Calculated properties

crystal	space group	system	theory	remark	result
monoclinic HfO2	P21/c	Sc on Hf's site, charge 0, spin 1/2, about C1 symmetry, nucleus: O with 2 Hf at 2.02 to 2.10 Å and 1 Sc at 2.05 Å, 2.76 Å from the atom with the most spin	r²SCAN on HSE06 geometries	a lower, rearranged state exists; in a test radical the isotropic part was over 25% off the all-electron value	isotropic part of the ¹⁷O hyperfine tensor -9.42 MHz; anisotropic part b of the ¹⁷O hyperfine interaction (A∥ = a<sub>iso</sub> + 2b) -8.86 MHz
alpha-quartz SiO2	P3221	F on O's site next to a vacancy of Si, charge -3, C1 symmetry, local vibrational mode: the only one found about its light atoms, mainly a stretch of Si-F, in a phonon gap	DFT (r2SCAN)	its lab check passed, but had no case like this; further local modes may be missing	harmonic vibrational frequency 962 cm-1; harmonic vibrational frequency with silicon-30 substituted for silicon-28 at a site 1.57 Å from the defect's fluorine atom 949 cm-1
Ti(cyclo[CCHCHCHCH])Cp adsorbed on N/Ti-terminated TiN(100)	-	-	optB88-vdW//rev-vdW-DF2	the same calculation in rev-vdW-DF2 missed its lab check	formation energy referenced to solid Ti and gas-phase CH<sub>4</sub> and H<sub>2</sub> 9.47 eV
cleavage of the As(NCO)<sub>2</sub>–NCO bond in gas-phase As(NCO)<sub>3</sub>	-	-	B2GP-PLYP-D3(BJ)//ωB97X-D3(BJ)	not checked against measurements	bond dissociation energy D_0 3.38 eV